- GaN (gallium nitride), $\mathrm{Vac_{Ga}}$ defect, charge -2, spin 1/2, about Cs symmetry, nucleus: Ga with 4 N at 1.85 to 1.98 Å, 3.86 Å from the atom with the most spin, mean of 2 alike: PBEsol on HSE06 geometries ⁶⁹Ga quadrupolar coupling constant C$_{Q}$ -28.1 MHz, site spin magnetisation (Voronoi-cell integration) 0.000 electrons
- beta-gallium oxide, $\mathrm{Vac_{Ga}}$ defect, charge 0, spin 1/2, on the Ga site with 4 O at a mean 1.84 Å, about C1 symmetry, nucleus: Ga with 5 O at 1.88 to 2.10 Å, 3.79 Å from the atom with the most spin: r2SCAN on HSE06 geometries (remark: this charge is never the stable one) ⁶⁹Ga quadrupolar coupling constant C$_{Q}$ 27.9 MHz, site spin magnetisation (Voronoi-cell integration) 0.002 electrons